{"formula": "amorphous indium-gallium oxide (1:1 In:Ga)", "case": "metal with a share of the trapped electrons at interstitial H (charge -1; with two electrons trapped on metals)", "xc": "r2SCAN ΔSCF", "remark": "not checked against measurements; a learned potential made the glass; some sites may ionize in a larger cell; most sites include a lasting rearrangement of the glass; most sites are probably less stable than at charge +1", "scatter (1σ) of the core-level Ga 2p binding-energy shift (over 6 sites where that is Ga) [eV]": 0.34}
{"formula": "In-Ga-Zn oxide (amorphous, 3:1:1 metal atomic ratio)", "case": "metal with a share of the trapped electrons at interstitial H (charge -1; with two electrons trapped on metals)", "xc": "HSE06 ΔSCF on r2SCAN geometries", "remark": "not checked against measurements; a learned potential made the glass; most sites may ionize in a larger cell; some sites include a lasting rearrangement of the glass; most sites are probably less stable than at charge +1", "scatter (1σ) of the core-level Ga 2p binding-energy shift (over 5 sites where that is Ga) [eV]": 0.29}
{"formula": "In-Ga-Zn oxide (amorphous, 2:3:1 metal atomic ratio)", "case": "metal with a share of the trapped electrons at interstitial H (charge -1; with two electrons trapped on metals)", "xc": "HSE06 ΔSCF on r2SCAN geometries", "remark": "not checked against measurements; a learned potential made the glass; some sites may ionize in a larger cell; some sites include a lasting rearrangement of the glass; most sites are probably less stable than at charge +1", "scatter (1σ) of the core-level Ga 2p binding-energy shift (over 7 sites where that is Ga) [eV]": 0.21}
{"formula": "In-Ga-Zn oxide (amorphous, 1:2:1 metal atomic ratio)", "case": "nearest metal to an H on metal at an O vacancy holding one H (charge -1; with two electrons trapped on metals)", "xc": "r2SCAN ΔSCF", "remark": "not checked against measurements; a learned potential made the glass; some sites may ionize in a larger cell; some sites aren't minima in HSE06; some sites include a lasting rearrangement of the glass; most sites are probably less stable than at charge +1", "scatter (1σ) of the core-level Ga 2p binding-energy shift (over 8 sites where that is Ga) [eV]": 0.17}
{"formula": "reduced-density amorphous InGaZnO₄ (ρ = 5.53 g cm⁻³)", "case": "nearest metal to an H on metal at an O vacancy holding one H (charge -1; with two electrons trapped on metals)", "xc": "HSE06 ΔSCF on r2SCAN geometries", "remark": "not checked against measurements; a learned potential made the glass; some sites may ionize in a larger cell; some sites aren't minima in HSE06; some sites include a lasting rearrangement of the glass; most sites are probably less stable than at charge +1", "scatter (1σ) of the core-level Ga 2p binding-energy shift (over 14 sites where that is Ga) [eV]": 0.38}
{"formula": "In-Ga-Zn oxide (amorphous, 2:1:1 metal atomic ratio)", "case": "nearest metal to an H on metal at an O vacancy holding one H (charge +1)", "xc": "LAK ΔSCF on r2SCAN geometries", "remark": "not checked against measurements; a learned potential made the glass", "scatter (1σ) of the core-level Ga 2p binding-energy shift (over 7 sites where that is Ga) [eV]": 0.23}
{"formula": "In-Ga-Zn oxide (amorphous, 1:3:2 metal atomic ratio)", "case": "metal with a share of the trapped electrons at an O vacancy holding one H (charge -1; with two electrons trapped on metals)", "xc": "HSE06 ΔSCF on r2SCAN geometries", "remark": "not checked against measurements; a learned potential made the glass; some sites may ionize in a larger cell; some sites aren't minima in HSE06; some sites include a lasting rearrangement of the glass; most sites are probably less stable than at charge +1", "scatter (1σ) of the core-level Ga 2p binding-energy shift (over 14 sites where that is Ga) [eV]": 0.35}
{"formula": "amorphous indium-gallium oxide (1:2 In:Ga)", "case": "metal atom (of those within 4 Å) whose 1s level changes most at an O vacancy (charge +2)", "xc": "HSE06 ΔSCF on r2SCAN geometries", "remark": "not checked against measurements; a learned potential made the glass; some sites include a lasting rearrangement of the glass", "scatter (1σ) of the core-level Ga 2p binding-energy shift (over 6 sites where that is Ga) [eV]": 0.53}
{"formula": "amorphous indium-gallium oxide (3:1 In:Ga)", "case": "metal atom (of those within 4 Å) whose 1s level changes most at an O vacancy (charge +2)", "xc": "LAK ΔSCF on r2SCAN geometries", "remark": "not checked against measurements; a learned potential made the glass; some sites include a lasting rearrangement of the glass", "scatter (1σ) of the core-level Ga 2p binding-energy shift (over 4 sites where that is Ga) [eV]": 0.48, "scatter (1σ) of the core-level In 3d binding-energy shift (over 12 sites where that is In) [eV]": 0.28}